Simulation summary

PBE0-D3(BJ)//ωB97X-D3(BJ) gives the gas-phase dissociation ScCl3(SMe2) → ScCl3 + Me2S (remark: not checked against measurements) a bond dissociation energy at 0 K of 1.38 eV.
GGA-PBEsol gives wurtzite AlN with 16.7% Ca and 16.7% Ti on the cation sublattice ((0001) layer biaxially strained by -3%, one Al₃₂Ca₈Ti₈N₄₈ quasirandom cell, no configurational averaging) (remark: the same calculation in r2SCAN+rVV10 missed its lab check) an electromechanical coupling kt² of 3.1 %.
ωB97M-V/SMD//B3LYP-D4 predicts that the first intermediate in the aqueous cleavage of the Si-Si bond of Si(SiH3)2(OH)-SiH3 (a cluster model of silicon) by HF (6 further explicit waters, etchant at 1 mol/L, associative path; at this point: adduct) has a Si-Si Wiberg bond order (bond to the leaving group) of 0.84, an intrinsic atomic orbital charge on the central Si of 0.69 e, an intrinsic atomic orbital charge on the leaving Si of 0.20 e and a Si-F Wiberg bond order (new bond) of 0.28.
rev-vdW-DF2//r2SCAN+rVV10 predicts that H₂O on a-Al₂O₃ with 7.2 F per nm² (associative (non-dissociative) adsorption at 0.90 nm⁻²) (remark: not checked against measurements; one small patch, and a learned potential made the glass; the surface is metastable, as it has a lower form; a bond of the surface opens) has an adsorption energy (negative if bound) of -1.27 eV.
r2SCAN + Boltzmann transport with a constant mean free path predicts that Ca4 H12 Rh3 (Im3̄m) (r2SCAN-relaxed structure) (remark: this method missed its lab check; the mean Hall coefficient's sign depends on the scattering that is assumed; the bands' parts of the mean Hall coefficient nearly cancel, so unequal scattering could change even its sign) has an ordinary weak-field Hall coefficient at 295 K (negative if electron-like) of -0.918 ×10⁻¹⁰ m³/C.
rev-vdW-DF2 predicts that the elementary step CH₃C(O)CHC(C)O* + * → CH₃C(O)CHCC* + O* on CoSi₂(111) with Si termination (remark: this method missed its lab check; the surface itself rearranges) has an activation barrier from the adsorbed reactant of 0.80 eV.
r²SCAN predicts that an O vacancy (charge +1; the missing O was bonded to 1 In, 1 Ga and 2 Zn; nearest metals Zn at 1.8 Å, Zn at 1.8 Å, In at 2.6 Å, Ga at 2.9 Å and Zn at 3.5 Å) in non-crystalline In–Ga–Zn oxide with [In]:[Ga]:[Zn] = 5:1:6 (remark: not checked against measurements; a learned potential made the glass; it may ionize in a larger cell; this form is never the stable one in HSE06) has a standard deviation of the whole ESR pattern from In, Ga and H hyperfine splittings of 17.7 mT, a standard deviation of the whole ESR pattern from In, Ga and H hyperfine splittings (without the nucleus that adds most) of 15.2 mT and a participation ratio of the spin (as a share of a cell of about 160 atoms) of 0.076.
r²SCAN gives V_O with added H near the a-HfO₂/a-InGaZnO₄ interface (distance from interface 1 into the amorphous InGaZnO₄: 2.4 Å) (remark: one site in one model; the passivant doesn't stay bonded at the defect; its depth differs with its charge; this method missed its lab check) a O-H bond length (charge state +3) of 0.979 Å, a harmonic O-H stretch wavenumber (charge state +3) of 3513 cm-1, an anharmonic O-H stretch wavenumber (charge state +3) of 3295 cm-1, a harmonic O-D stretch wavenumber (charge state +3) of 2557 cm-1 and an anharmonic O-D stretch wavenumber (charge state +3) of 2442 cm-1.
rev-vdW-DF2 gives CH₃N(CH₃)CH₂CN(CH₂)CH₃* on Si-terminated NiSi₂(111) a net Bader charge on the adsorbate of -1.48 e, a work function change on adsorption (one adsorbate per 1.15 nm²) of -1.32 eV and a highest harmonic wavenumber of the adsorbate of 3072 cm-1.
HSE06 (partly with r2SCAN force constants) + T-matrix and Boltzmann transport gives phosphorus vacancies in cubic gallium phosphide (N_defect = 1e20 cm^-3, charge state +3, free-carrier scattering omitted) (remark: the same calculation in r2SCAN missed its lab check on dopants that give free carriers; the defect's scattering is probably a little low; a lower structure may have been missed; this charge state may not be the stable one) a mean phonon-defect scattering rate (0.5 THz) of 0.11 ns⁻¹, a mean phonon-defect scattering rate (1 THz) of 2.0 ns⁻¹, a mean phonon-defect scattering rate (1.5 THz) of 13 ns⁻¹, a mean phonon-defect scattering rate (2 THz) of 56 ns⁻¹ and a mean phonon-defect scattering rate (3 THz) of 120 ns⁻¹.
RPBE on r2SCAN+rVV10 geometries predicts that one Rh atom on free-standing pristine monolayer 1T-HfSe2 (remark: not checked against measurements; may not be converged) has a barrier to pass through the sheet from where it lands of 1.46 eV.
B2GP-PLYP-D3(BJ)//ωB97X-D3(BJ) gives gaseous FeI(CO)3 (name: tricarbonyliodoiron) (remark: not checked against measurements; a ground state's spin is unsure) a vertical ionization energy of 8.91 eV and an adiabatic ionization energy of 8.51 eV.
optB88-vdW//rev-vdW-DF2 gives atomic nitrogen adsorbed as a layer on Ni/Si-terminated NiSi(111) (1.16 nm² surface supercell) (remark: not checked against measurements; the surface itself rearranges; at best metastable in rev-vdW-DF2; lies above a mixture of thinner and denser layers in rev-vdW-DF2; may be far too high, as forms that rebuild the surface were set aside) a mean formation energy per adsorbate (13.0 per nm², against N2(g)) of -0.53 eV.
harmonic transition-state theory on r2SCAN+rVV10//rev-vdW-DF2 predicts that the reaction O2* → 2 O* on Ru(0001) precovered with 2.0 tmm per nm² (1.02 nm² cell, tmm: trimethylenemethane) (remark: the same calculation in rev-vdW-DF2 missed its lab check on clean surfaces' barriers; an adsorbed state may be short-lived; it may split as it lands; no saddle, as the path falls straight to the products) has a log10 of the forward rate constant in s⁻¹ (200 °C) of 13.0, a log10 of the forward rate constant in s⁻¹ (300 °C) of 13.1 and a log10 of the forward rate constant in s⁻¹ (400 °C) of 13.0.
GGA-PBEsol gives the Σ9 (552)/(-1-12)[1-10] asymmetric tilt grain boundary in fcc Rh (remark: the same calculation in r2SCAN missed its lab check) a grain boundary energy of 1.458 J/m².
scalar-relativistic PBE0 predicts that the Cl–Cs pair (neutral atoms, isolated) (CM-frame energies, classical scattering off the repulsive wall of the lowest electronic state found) (remark: not checked against measurements) has a momentum-transfer cross section (at 100 eV) of 4.97 Å², a momentum-transfer cross section (at 300 eV) of 2.91 Å², a momentum-transfer cross section (at 1000 eV) of 1.41 Å² and a momentum-transfer cross section (at 3000 eV) of 0.679 Å².
r2SCAN+rVV10 predicts that HfCl4 adsorbed on a full inhibitor layer of 1-hexene (bound by BuCHCH2 → C6H11* + ½ H2; 3.4 per nm²) on clean tungsten (110) surface (1.48 nm² surface unit cell) has a shortest distance from the molecule's Hf to an inhibitor's H of 3.26 Å, a height of the precursor's Hf above the undisturbed layer's top heavy atom of 0.5 Å and a net Bader charge of the adsorbed molecule of -0.03 e.
r2SCAN+rVV10 predicts that charge-compensated Al/Ge co-doped polar orthorhombic ZrO₂ (Pca2_1) with Al on 12.5% and Ge on 6.25% of cation sites and vacancies on 3.12% of O sites (zero pressure, one Zr₂₆Al₄Ge₂O₆₂ SQS) (remark: the polar phase is strongly distorted) has a mean Born effective charge of Al of 3.28 e, a mean Born effective charge of Zr of 5.23 e, a mean Born effective charge of Ge of 4.32 e and a mean Born effective charge of O of -2.55 e.
HSE06 ΔSCF on r2SCAN geometries predicts that the (Clᵢ–C_Si) defect complex in c-silicon (charge +1, atom: C with 4 Si at 1.93 to 2.03 Å, part of the defect) (remark: such values missed their lab check; one k-point can split like atoms by about 0.3 eV) has a core-level C 1s binding-energy shift (relative to C on Si's site at charge 0) of 0.28 eV.
r2SCAN+rVV10 gives the reaction Si-H + H2 → Si-H + H2 of one molecule with one Si-H bond in a-SiN:H with 20 at.% H (Si₄₄N₆₂H₂₆ model) (at one 1.48 Å bond picked for a low transition state, with the attacked Si bonded to 1 H and 3 N, and the leaving H to 1 Si, before the molecule comes) (remark: the glass is a bond-switching model) a Bader charge of the attacked Si of 3.00 e and a Bader charge of the leaving H of -0.68 e.
r2SCAN+rVV10 gives monoclinic HfO₂ (space group P21/c) with 50% Zr on the cation sublattice, the dopants stacked plane by plane in adjacent cation planes perpendicular to the c axis of the polar phase (Hf₁₆Zr₁₆O₆₄ periodic cell, no epitaxial constraint, relaxed lattice) a shortest edge of the pseudocubic cell of 5.108 Å, a middle edge of the pseudocubic cell of 5.209 Å and a longest edge of the pseudocubic cell of 5.274 Å.
r²SCAN predicts that B1 Lu1 Ni4 (P6/mmm) (r2SCAN-relaxed structure) has a mean Fermi velocity of 4.38 ×10⁵ m/s.
PBE0-D3(BJ)//ωB97X-D3(BJ) gives the gas-phase dissociation TaMe3 → TaMe2 + CH3 (remark: not checked against measurements; a ground state's spin is unsure) a bond dissociation energy at 0 K of 3.11 eV.
r2SCAN on r2SCAN+rVV10 geometries gives a surface Co atom (bonded to 9 Co, and to Cl of the adsorbate; 0.1 Å above the adsorbate-free surface's top heavy atom; one of 4 alike) beside intact adsorbed HfCl4 on adsorbate-free Co(0001) (surface coverage 1.19 nm⁻²) a Bader charge of Co (ground state) of 0.08 e, a Bader charge of Co (with the core hole, counting its charge) of -0.03 e, a local spin moment of Co (ground state) of 1.84 μB and a local spin moment of Co (with the core hole) of 0.51 μB.
r2SCAN + spin-orbit coupling predicts that Heusler Ru₂NbAl (r2SCAN-relaxed structure) (remark: its Fermi surface is small, so slight doping could change this greatly; it has a gap, or nearly one, in some functional, so may be no metal) has a product ρλ of resistivity and mean free path (constant mean free path) of 224 ×10⁻¹⁶ Ω m².
a mean-field microkinetic model on r2SCAN+rVV10//rev-vdW-DF2 (worse than guessing on published processes) predicts that the Mo(PF₃)₆/NH₃ thermal ALD process for Mo on Mo(110) (doses: 10 Pa for 2 s then 100 Pa for 10 s, with 5 s purges) (remark: this model missed its lab check; no growth of Mo, with solid MoN favoured; that may be false, as this functional puts deposition too far uphill) has a net Mo growth per cycle (100 °C) of 0.00 atoms/nm², a net Mo growth per cycle (200 °C) of 0.00 atoms/nm², a net Mo growth per cycle (300 °C) of 0.00 atoms/nm² and a net Mo growth per cycle (400 °C) of 0.00 atoms/nm².
scalar-relativistic MP2 predicts that the As–Ag pair (neutral atoms, isolated) (CM-frame energies, classical scattering off the repulsive wall of the lowest electronic state found) (remark: not checked against measurements) has a momentum-transfer cross section (at 100 eV) of 4.45 Å² and a momentum-transfer cross section (at 300 eV) of 2.91 Å².
transition-state theory on rev-vdW-DF2//r2SCAN+rVV10 gives the reaction O-H* + Si(OH)(OtBu)3 → O-Si(OH)(OtBu)2* + tBuOH (Si(OH)(OtBu)3 = tris(tert-butoxy)(hydroxy)silane) on methylated amorphous SiO₂ with 2.8 Si-CH₃/nm² and 1.4 OH/nm² (model of SiOCH) (10 Pa gas pressure, 1.45 nm² cell) (remark: this method missed its lab check on sticking probabilities; one patch of a glass that a learned potential made; the slab may have a lower form) a Arrhenius activation energy of the reaction from the adsorbed state (250 °C) of 1.11 eV, a log10 of the rate constant of the reaction from the adsorbed state in s⁻¹ (250 °C) of 1.1, a log10 of the reverse rate constant in s⁻¹ (250 °C) of 1.8 and a log10 of the reaction probability per collision (250 °C) of -10.3.
r²SCAN gives a La_In center in ordered In₀.₁₂₅Al₀.₈₇₅N (Cm) (alloy with an ordered atomic arrangement) a distance from the La atom to its nearest neighbour, N (charge +1) of 2.23 Å, a displacement of the La atom from the lattice site (charge +1) of 0.18 Å, a distance from the La atom to its nearest neighbour, N (charge 0) of 2.24 Å and a displacement of the La atom from the lattice site (charge 0) of 0.04 Å.
PBE0-D3(BJ)//ωB97X-D3(BJ) predicts that the gas-phase dissociation SiCl3(Me-amd) → SiCl3 + Me-amd (Me-amd: N,N'-dimethylacetamidinato) (remark: not checked against measurements) has a bond dissociation energy at 0 K of 4.19 eV.
ωB97M-V//ωB97X-D3(BJ) predicts that gas-phase GaF₂(NH₂) fragmenting into GaF(NH₂) and atomic fluorine (remark: not checked against measurements) has a bond dissociation energy at 0 K of 5.38 eV.
ωB97M-V/SMD//B3LYP-D4 gives OH⁻ attack on a GeH₂(SiH₃)-SiH₃ cluster representing SiGe with Ge–Si bond rupture in aqueous medium (1 M etchant, +3 explicit H2O, direct reaction, no adduct formed) (remark: this method missed its lab check) a Gibbs energy of the reactant complex relative to the separated reactants (25 °C) of 34.0 kJ/mol, a Gibbs energy of the intermediate relative to the separated reactants (with the bond broken and a new group on the center, 25 °C) of 106.9 kJ/mol, a Gibbs energy of the second transition state relative to the separated reactants (H transfer, 25 °C) of 121.0 kJ/mol and a Gibbs energy of the product complex relative to the separated reactants (25 °C) of 27.4 kJ/mol.